DFT results

| Formula | Space group | Method | Remark | Energy of mixing from SnSe2 and HfSe2 in the P-3m1 structure [meV/atom] |
|---|---|---|---|---|
| HfSnSe$_{4}$ | No. 10 | r2SCAN | doubtful: it includes the strain energy of another functional's geometry | 55.10 |